Simulation summary

orthorhombic PdAuSn8(0 1 0) surface (#21), 5.9 Å thick by PBE (remark: doubtful) -> density of states within about 0.2 eV of the Fermi level 0.201 states/eV per atom